DFT results

Within r2SCAN meta-GGA, FeSi2 (C2/m) is found to have an optical dielectric constant (real part, 633 nm) of 26 and an imaginary part of the dielectric function at 633 nm of 11.

Within r²SCAN+rVV10, Ba6Bi2P (P2_1/c) is found to have a distance between the nearest barium and phosphorus atoms of 3.06 angstrom and a distance between the nearest barium and bismuth atoms of 3.55 angstrom.